orthorhombic Sc₂ZrN₃ (space group Immm)
functional: r2SCAN+rVV10
heat of formation: -2.22 eV atom⁻¹

cubic Nb₆PdGa (space group Pm3̄)
functional: r²SCAN
heat of formation: -0.20 eV atom⁻¹

orthorhombic BaPdBi (space group Pnma)
functional: r²SCAN
heat of formation: -0.81 eV atom⁻¹

rhombohedral In₃VO₆ (space group R3̄)
functional: r2SCANh
heat of formation: -2.07 eV atom⁻¹

triclinic Ca₁₆VSi₇O₃₂ (space group P1)
functional: r²SCAN
heat of formation: -3.27 eV atom⁻¹

Ba2ZrSe2S2 (space group I4/mmm)
functional: r2SCAN+rVV10
heat of formation: -2.21 eV atom⁻¹

hexagonal Zr₅Sb₃N (space group P6₃/mcm)
functional: r²SCAN
heat of formation: -1.05 eV atom⁻¹

tetragonal CaCo₂O₄ (space group I4₁/a)
functional: r2SCAN+U
heat of formation: -1.78 eV atom⁻¹

cubic CuPt₅Se₈ (space group F4̄3m)
functional: r²SCAN
heat of formation: -0.35 eV atom⁻¹

triclinic Ag₁₆Hg₇PdGe₈O₃₂ (space group P1)
functional: r²SCAN
heat of formation: -0.78 eV atom⁻¹

monoclinic Ta₂NbTe₆ (space group C2/m)
functional: vdW-DF3-opt2
heat of formation: -0.40 eV atom⁻¹

Ba2Pd5Ge4 (space group Cmce)
functional: r²SCAN
heat of formation: -0.71 eV atom⁻¹

orthorhombic Sc₃Ag₄Al₄ (space group Immm)
functional: LDA
heat of formation: -0.39 eV atom⁻¹

monoclinic Ca₁₅Bi₃₂SnO₆₄ (space group C2/m)
functional: r2SCAN+rVV10
heat of formation: -1.85 eV atom⁻¹

triclinic La₃Mo₁₄O₃₀ (space group P1̄)
functional: r²SCAN
heat of formation: -2.36 eV atom⁻¹

tetragonal TiWCu (space group P4/nmm)
functional: r²SCAN
heat of formation: -0.12 eV atom⁻¹

cubic VFe₆₄Si₆₃ (space group Pm3̄m)
functional: r²SCAN
heat of formation: -0.27 eV atom⁻¹

cubic ordered Hg₀.₇₅Cd₀.₂₅Te (space group P4̄3m)
functional: r2SCANh
heat of formation: -0.33 eV atom⁻¹

Mg2NbN3 (space group C2/c)
functional: HSE06
heat of formation: -1.10 eV atom⁻¹

orthorhombic Tb₃GaO₆ (space group Cmc2₁)
functional: r²SCAN
heat of formation: -3.46 eV atom⁻¹

tetragonal PrAu₂Si₂ (space group I4/mmm)
functional: r²SCAN
heat of formation: -0.66 eV atom⁻¹

monoclinic CaAl₂O₄ (space group P2₁)
functional: r²SCAN
heat of formation: -3.31 eV atom⁻¹
experiment: CaAl2O4 (P21/c): formation enthalpy = -2327 kJ/mol, or -3.445 eV/atom (298 K)

orthorhombic Cu₂MnSe₄ (space group Imma)
functional: r²SCAN
heat of formation: -0.36 eV atom⁻¹

triclinic ordered Cd₀.₁₂₅Zn₁.₈₇₅NbN₃ (space group P1)
functional: r2SCANh
heat of formation: -0.62 eV atom⁻¹

orthorhombic U
functional: r²SCAN
heat of formation: 0.00 eV atom⁻¹

Hf6Ni7Al16 (space group Fm-3m)
functional: r²SCAN
heat of formation: -0.65 eV atom⁻¹

triclinic BaHf₇RuO₁₆ (space group P1)
functional: r²SCAN
heat of formation: -3.38 eV atom⁻¹

monoclinic In₂SnBr₆ (space group P2₁/c)
functional: r2SCAN+rVV10
heat of formation: -0.82 eV atom⁻¹

AlB2-type WB₂
functional: r²SCAN
heat of formation: -0.05 eV atom⁻¹

monoclinic Zn₂V₄O₉ (space group C2/c)
functional: r2SCAN+U+rVV10
heat of formation: -2.27 eV atom⁻¹

rhombohedral Mg₁₇Zn₉NiO₂₇ (space group R3m)
functional: r²SCAN
heat of formation: -2.43 eV atom⁻¹

SrCu2Ga (space group R-3m)
functional: PBEsol
heat of formation: -0.25 eV atom⁻¹